First-principles data

Task: estimate the DFT (r2SCAN) result for the silver interstitial in zinc-blende boron phosphide.
Answer: Bader charge of the Ag atom in charge state +1 0.23 e